[r²SCAN+rVV10] tetragonal Bi2Cs3Sb5 (space group #76): magnetic moment = 0.00 μB per atom
[DFT (LDA)] cubic Sn3Ca (space group #221): magnetic moment = 0.00 μB per atom
[DFT-r2SCAN] tetragonal Al7MgO (space group #129): magnetic moment = 0.00 μB per atom
[DFT-r2SCAN] triclinic Al3Mo4Ge5 (space group #1): magnetic moment = 0.00 μB per atom
[DFT-r2SCAN] trigonal Sc2SCl2 (space group #162): magnetic moment = 0.00 μB per atom
[r²SCAN+U] CaCo6O12 (space group C2/m): magnetic moment = 0.00 μB per atom
[DFT-r2SCAN] Ba2InUS6 (space group P21/c): magnetic moment = 0.00 μB per atom
[HSE06+D3] monoclinic LiTiO5As (space group #15): magnetic moment = 0.00 μB per atom
[r²SCAN+U] SrHfV2O8 (space group P21/c): magnetic moment = 0.00 μB per atom
[r²SCAN+rVV10] rhombohedral Cu2Pd2Ba3 (space group #166): magnetic moment = 0.00 μB per atom
[DFT-r2SCAN] cubic TaHgBa2O6 (space group #225): magnetic moment = 0.00 μB per atom
[DFT-r2SCAN] orthorhombic TaAcO4 (space group #62): magnetic moment = 0.00 μB per atom